First-principles data

reaction of Zr(OH)3(NHZr(OH)3) with HCl in water to yield Zr(OH)3(NH2) and ZrCl(OH)3, 1 molar in pure water, molecules treated as undissociated, explicit solvent omitted | ωB97M-V/C-PCM//B3LYP-D4 (remark: checked against only a few measurements) | free-energy change ΔG from reactants to products at 25 °C -121.9 kJ/mol
solution-phase reaction H2O2 + Ga(OH)2(NHGa(OH)2(H2O))(H2O) → Ga(OH)2(OOH)(H2O) + Ga(OH)2(NH2)(H2O) (H2O solvent), 1 molar in pure water, molecules treated as undissociated, explicit solvent omitted | PBE0-D3(BJ)/SMD//B3LYP-D4 (remark: checked against only a few measurements) | free-energy change ΔG from reactants to products at 25 °C 5.5 kJ/mol
aqueous reaction HF + H11N5Si3 (SMILES N[Si]1(N)N[SiH2]N[SiH2]N1) → SiF(NH2)2(NHSiH2NHSiH2NH2), 1 molar in pure water, molecules treated as undissociated, explicit solvent omitted | r2SCAN-D4/SMD//B3LYP-D4 (remark: checked against only a few measurements; the continuum hydrates HF too weakly) | free-energy change ΔG from reactants to products at 25 °C -74.3 kJ/mol
solution-phase reaction HF + SiH2(OH)(AsH2) → SiH2F(OH) + AsH3 (solvent: water), 1 molar in pure water, molecules treated as undissociated, explicit solvent omitted | ωB97M-V/SMD//B3LYP-D4 (remark: checked against only a few measurements; the continuum hydrates HF too weakly) | free-energy change ΔG from reactants to products at 25 °C -116.6 kJ/mol | ΔrE (electronic) -109.4 kJ/mol
solution-phase reaction H2O2 + SiH2(GeH3)2 → H2O + SiH(OH)(GeH3)2 (solvent: water), 1 molar in pure water, molecules treated as undissociated, explicit solvent omitted | PBE0-D3(BJ)/SMD//B3LYP-D4 (remark: checked against only a few measurements) | free-energy change ΔG from reactants to products at 25 °C -395.4 kJ/mol
the aqueous reaction H2SO4 + W(O)2(OH)(OW(O)2(OH)) → W(O)2(OH)(OS(O)2(OH)) + W(O)2(OH)2, undissociated molecules at 1 mol/L in pure water, no explicit solvent | ωB97M-V/SMD//B3LYP-D4 (remark: checked against only a few measurements) | free-energy change ΔG from reactants to products at 25 °C 26.8 kJ/mol | ΔrE (electronic) 29.0 kJ/mol
aqueous reaction H2O + H14OSi9 (SMILES O[Si]12[SiH2][SiH]3[SiH2][SiH]([SiH2][SiH]1[SiH2]3)[SiH2]2) → H16O2Si9 (SMILES O[Si]1(O)[SiH2][SiH]2[SiH2][SiH]([SiH3])[SiH2][SiH]1[SiH2]2), 1 molar in pure water, molecules treated as undissociated, explicit solvent omitted | ωB97M-V/SMD//B3LYP-D4 (remark: checked against only a few measurements) | free-energy change ΔG from reactants to products at 25 °C -75.4 kJ/mol | ΔrE (electronic) -97.1 kJ/mol
the aqueous reaction H3PO4 + Si(OH)(OSiH3)(NHSiH3)2 → Si(OH)(NHSiH3)2(OP(O)(OH)2) + SiH3(OH), undissociated molecules at 1 mol/L in pure water, no explicit solvent | PBE0-D3(BJ)/SMD//B3LYP-D4 (remark: checked against only a few measurements) | free-energy change ΔG from reactants to products at 25 °C 3.9 kJ/mol